First-principles data

We ran HSE06 ΔSCF on r2SCAN+rVV10 geometries on a Zr atom (in C7H11NZr; bonded to N and 5 C, and to 3 O of the surface) of the adsorbed product of the step O-H* + O-Zr(C5H5)(NMe2)2* → (O)2Zr(C5H5)(NMe2)* + HNMe2 (earlier: ZrCp(NMe2)3 binds at O-H and loses NMe2 as HNMe2) on amorphous InGaZnO4 with 6.9 OH per nm² (coverage 0.86 per nm²) (remark: its lab check passed, but had no case like this; one small patch, and a learned potential made the glass; the surface is metastable, as it has a lower form; its calibration, in a metal, may not carry over; the product may have lower forms; less sure for a transition metal in a compound) and found that its Zr 3d5/2 binding energy (referenced to the vacuum level of the adsorbate-free surface, calibrated to one measured line) is 186.27 eV.

We ran DD-PBE0 on an H-occupied O vacancy in amorphous In-La oxide with In:La = 5:1 (averaged across sites) (remark: a learned potential made the glass; not checked against measurements; in r2SCAN it would probably ionise first at some sites) and found that its Ea,min of the single hop from H on metal to hydroxyl, q = +1 is 1.27 eV and its minimum single-hop migration barrier of H among metal sites, q = +1 is 2.28 eV.

When an N atom (in C4H13N2Si; bonded to 2 C and Si, and to Ti of the surface) of the adsorbed product of the step SiH(NMe2)3 → SiH(NMe2)2* + NMe2* on pristine TiN(100) (adsorbed at a surface density of 0.86 × 10¹⁴ per cm²) is calculated with RPBE ΔSCF on r2SCAN+rVV10 geometries (remark: its lab check passed, but had no case like this; the program warned about the relaxation's electronic state; the product may have lower forms; the hole is probably overscreened in this small cell), the N 1s BE (vs. EF, one-point calibration to experiment) is 399.26 eV and the N 1s CLS relative to the substrate component is 2.04 eV.

When BAs in F-43m (in compression along [111], other stresses relaxed) is calculated with DFT (r2SCAN), the lateral strain ε_lat normal to the plane containing the load axis and [1-10] at 0.8% longitudinal compressive strain is 0.1 %, the lateral strain ε_lat normal to the plane containing the load axis and [1-10] at 2% longitudinal compressive strain is 0.2 %, the lateral strain ε_lat normal to the plane containing the load axis and [1-10] at 4% longitudinal compressive strain is 0.4 %, the lateral strain ε_lat normal to the plane containing the load axis and [1-10] at 6% longitudinal compressive strain is 0.7 %, the lateral strain ε_lat normal to the plane containing the load axis and [1-10] at 8% longitudinal compressive strain is 1.0 % and the lateral strain ε_lat normal to the plane containing the load axis and [1-10] at 10% longitudinal compressive strain is 1.4 %.